MnFePtCo in P4mm was studied in LDA (remark: doubtful: it includes the strain energy of another functional's geometry), where its ΔE_f equals 0.13 eV per atom.